Calculated properties

formula & symmetry & system & theory & remark & result \\
\hline
indium manganite & P6_3/mmc, no. 194 & - & r2SCAN+U & - & volume 11.6 Å³ per atom \\
Co2Mn0.25Nb0.75Ga & Fm-3m, no. 225 & random-alloy phase & r²SCAN & - & mean nearest neighbour distances (Co–Mn) 2.53 Å; mean nearest neighbour distances (Co–Nb) 2.54 Å \\
MgCdZn2Te4 & I-42m & Co on Mg's site & r2SCAN+rVV10 with HSE06 band edges & further charges may be stable & unpaired electrons (charge 0) 3; unpaired electrons (charge -1) 2 \\
CaAgF3 & Pnma & (100) surface, ending in 2 F over AgF & r²SCAN & - & outer atoms move out from slab middle (F) -0.52 Å \\
BaHgSe2 & Pmc21 & Li on Hg's site, site 2b at 0.5 0.14 0.51, in the growth that favours it most & r2SCAN+rVV10 with HSE06 band edges & - & formation energy with Fermi level at valence band top (charge +1) 0.40 eV; formation energy with Fermi level at valence band top (charge 0) 0.76 eV; formation energy with Fermi level at valence band top (charge -1) 1.21 eV \\
Sr2Sc2(B2O5)(BO3)2 & P-1, no. 2 & (102) slab, top layer O, then O and 2 O, from the bulk band edges & r²SCAN & - & ionization energy 6.13 eV \\
diamond cubic Si & Fd-3m & Au on Si's site next to interstitial C & HSE & Au_Si–C_i(+1) can rearrange into a lower defect; Au_Si–C_i can rearrange into a lower defect; shallow levels aren't counted & highest stable charge 1 e \\
CuPt-ordered InAs0.5P0.5 & - & interstitial H, in the growth regime where the defect forms most readily & r2SCAN+rVV10 with HSE06 band edges & - & formation energy with Fermi level at valence band top (charge +1) 1.04 eV; formation energy with Fermi level at valence band top (charge 0) 1.86 eV; formation energy with Fermi level at valence band top (charge -1) 2.96 eV \\
hexagonal dilithium peroxide & P6_3/mmc, no. 194 & V_Li migration, ion charge: 1, path: the easiest & r2SCAN on a learned potential's paths & - & migration barrier 0.39 eV \\
Sr2AlGeP & P21/m & (100) surface, ending in SrP over Sr, from the bulk band edges & HSE & - & ionization energy 3.21 eV \\
Na14Cd2O9 & P-3, no. 147 & substitutional N on the O site, at (x, y, z) = (0.04, 0.69, 0.66), Wyckoff 6g & r2SCAN with HSE06 band edges & - & emission width at 300 K (hole capture at charge -1) 0.48 eV \\
La3Te4 & I-43d, no. 220 & (100) slab, top layer half a plane of Te, then La & r2SCAN+rVV10 & - & work function 3.30 eV \\
Ba2Mg2P3 & C2/m, no. 12 & (100) slab, top layer Ba, then P, from the bulk band edges & HSE & - & ionization energy 1.77 eV \\
Ag2ZnSiO4 & Pc, no. 7 & - & r²SCAN & - & theoretical band gap 1.05 eV \\
PdZrF6 & R-3, no. 148 & (01-12) slab, top layer F, then 2 F & r²SCAN & - & outer atoms move out from slab middle (F) -0.08 Å \\
MnPdTe2 & R3m, no. 160 & - & r2SCAN+rVV10 & - & magnetic moment 0.94 μB per atom \\
Pr3CBr5 & P-1, no. 2 & neutral Pr monovacancy, Wyckoff position 2i (0.11, 0.54, 0.26), Pr-rich limit & r2SCAN+rVV10 & - & formation energy 2.07 eV \\
Ni8N & Fm-3m, no. 225 & (110) slab, top layer half a plane of Ni, then Ni4N & r²SCAN & - & moment within spheres of topmost atoms (Ni) 0.91 μB \\
CsAs2Se3 & Pnma, no. 62 & substitutional F on the Se site, Wyckoff 8d, x = 0.12, y = 0.51, z = 0.34 & r2SCAN+rVV10 with HSE06 band edges & - & unpaired electrons (charge +1) 0.00; unpaired electrons (charge 0) 1; unpaired electrons (charge -1) 0.00 \\
HfVTe4 & P2/m, no. 10 & - & r2SCAN+rVV10 & - & site moments (V) 1.78 μB \\
MgCuP & Pnma, no. 62 & interstitial Mg & HSE & further charges may be stable & transition level above valence band (+2/+1) 0.46 eV; transition level below conduction band (+2/+1) 0.04 eV; transition level above valence band (+1/0) 0.49 eV; transition level below conduction band (+1/0) 0.00 eV \\
Sr3RhTi2O9 & P-3m1, no. 164 & (0001) slab, top layer half a plane of Rh, then SrO3 & r²SCAN & - & outer atoms move out from slab middle (Rh) -0.61 Å \\
BiInS3 & Pnma, no. 62 & (103) slab, top layer BiS, then S, 3 S, InS and BiIn & r2SCAN+rVV10 & - & outer atoms move out from slab middle (S) 0.35 Å; outer atoms move out from slab middle (Bi) -0.03 Å \\
AgCrP2S6 & P2/c & (100) surface, ending in S over 2 S & r2SCAN+rVV10 & - & surface energy 0.14 J/m² \\
chromium diphosphide & C2/m, no. 12 & (20-1) slab, top layer P, then P and Cr & r²SCAN & - & tensile surface stress averaged over directions 2.2 N/m \\
Rb2PdSe2 & Immm & (010) surface, ending in Se over Rb2Pd & r2SCAN+rVV10 & - & outer atoms move out from slab middle (Se) -0.13 Å \\
LaAlSn & I4_1md, no. 109 & neutral La monovacancy, La-rich growth conditions & r²SCAN & - & unrelaxed formation energy 3.78 eV \\
Sr2ZnPdO5 & Cmc2_1, no. 36 & Pd monovacancy & r2SCAN with HSE06 band edges & - & unpaired electrons (charge +1) 1; unpaired electrons (charge 0) 2; unpaired electrons (charge -1) 1; unpaired electrons (charge -2) 0.00; unpaired electrons (charge -4) 0.00 \\
diindium trioxide & - & diffusion of interstitial Ru, bixbyite, q=+2 & RPA+ on HSE06's orbitals & At the highest saddle the closed shell isn't the lowest electronic state; If the spin changes on the way, to 2 unpaired electrons, the barrier in r2SCAN could be as low as 2.16 eV; this method missed its lab check & migration barrier (in all three dimensions) 2.98 eV \\
RbK2TbV2O8 & P-3m1, no. 164 & (01-11) slab, top layer half a plane of Rb, then KO & r²SCAN & 4f levels left out & tensile surface stress averaged over directions 0.7 N/m \\
La4Cu3MoO12 & P21/m & (100) surface, ending in 4 O over 2 Cu, from the bulk band edges & r²SCAN & - & ionization energy 5.49 eV \\
Sc2O3 & Ia-3 & Hf migration by the vacancy mechanism, bixbyite, on Sc's site, paired with a vacancy of Sc, charge -2 & r²SCAN & - & migration barrier (in all three dimensions) 3.19 eV; top of the highest hop in which the guest moves 3.19 eV \\